Task: estimate the HSE06 result for intermetallic Pt3Ag5 [Cmmm, no. 65] (remark: doubtful: it includes the strain energy of another functional's geometry).
Answer: heat of formation 0.00 eV/atom

Task: estimate the PBEsol result for layered perovskite rubidium tetrafluoromanganate(II).
Answer: heat of formation -2.54 eV/atom

Task: estimate the LDA result for the yttrium gallium indium nitride Y3Ga3In2N8 [P2/m, no. 10] (remark: doubtful: it includes the strain energy of another functional's geometry).
Answer: heat of formation -1.05 eV/atom

Task: estimate the AM05 result for Co2SSe [I-42d, no. 122].
Answer: heat of formation -0.14 eV/atom

Q: What does HSE06 give for Ag2Ga2STe3 [P1, no. 1] (P1 site ordering, fraction of unlike pairs = 58%) (remark: doubtful: it includes the strain energy of another functional's geometry)?
A: The heat of formation is -0.38 eV/atom.

Task: estimate the r²SCAN result for the lead cadmium tin telluride Pb6CdSnTe8 [P2/m, no. 10].
Answer: heat of formation -0.46 eV/atom

Task: estimate the LDA result for In4Ga4SeSTe6 [Pm, no. 6] (remark: doubtful: it includes the strain energy of another functional's geometry).
Answer: heat of formation -0.31 eV/atom

Task: estimate the PBEsol result for the potassium cadmium tin iodide K2CdSnI6 [R3, no. 146].
Answer: heat of formation -1.08 eV/atom

Task: estimate the LDA result for C2Cl4N3As [Cmcm, no. 63] (remark: doubtful: it includes the strain energy of another functional's geometry).
Answer: heat of formation -0.16 eV/atom

Task: estimate the MS1 result for the iridium germanide Ir8Ge [I4/mmm, no. 139] (remark: doubtful: it includes the strain energy of another functional's geometry).
Answer: heat of formation 0.11 eV/atom

Task: estimate the PET-MAD-S 1.6 (machine-learned potential) result for CaSiCl6 [R-3].
Answer: heat of formation -1.71 eV/atom

Task: estimate the r²SCAN result for the molybdenum manganese chromium oxide MoMnCrO6 [P312, no. 149] (remark: not the ground state).
Answer: heat of formation -2.16 eV/atom

Q: What does vdW-DF-cx give for the hafnium nickel silicide HfNi3Si4 [Pm, no. 6] (remark: doubtful: it includes the strain energy of another functional's geometry)?
A: The heat of formation is -0.46 eV/atom.

Q: What does PET-OMat-S (machine-learned potential) give for intermetallic La3NiGa5 [P-62m, no. 189]?
A: The heat of formation is -0.58 eV/atom.

Task: estimate the HSE06 result for intermetallic Y2Au6Al [C2/m, no. 12] (remark: doubtful: it includes the strain energy of another functional's geometry).
Answer: heat of formation -0.67 eV/atom

Task: estimate the PET-OMat-S (machine-learned potential) result for intermetallic LiZrCoPb [P4222, no. 93].
Answer: heat of formation -0.09 eV/atom

Task: estimate the PET-OMat-S (machine-learned potential) result for CrNb2CN2 [I4/mmm].
Answer: heat of formation -0.58 eV/atom

Task: estimate the r²SCAN result for intermetallic Fe2RhMn3Ni2 [R3m, no. 160] (remark: doubtful).
Answer: heat of formation 0.06 eV/atom

Task: estimate the r²SCAN result for the sodium thallium indium bromide Na2TlInBr4 [Imma, no. 74].
Answer: heat of formation -1.40 eV/atom

Q: What does WC give for Cd4SnSe2Te3 [R-3m, no. 166] (remark: doubtful: it includes the strain energy of another functional's geometry)?
A: The heat of formation is -0.36 eV/atom.

Q: What does PET-OMat-S (machine-learned potential) give for the hafnium silicide Hf3Si2 [P4/mbm, no. 127]?
A: The heat of formation is -0.80 eV/atom.

Q: What does r²SCAN give for intermetallic Ca8Li6AlCd [Cmmm, no. 65]?
A: The heat of formation is -0.09 eV/atom.

Q: What does TM give for Ti2MnIr2PdAl2 [P-4m2, no. 115] (remark: doubtful: it includes the strain energy of another functional's geometry)?
A: The heat of formation is -0.83 eV/atom.

As measured, ZnS (phase not stated) has a formation enthalpy of -205.98 kJ/mol (298.15 K).
Q: What does PET-OMAD-S (machine-learned potential) give for 8H-ZnS [P63mc] (started as P63mc)?
A: The heat of formation is -0.83 eV/atom.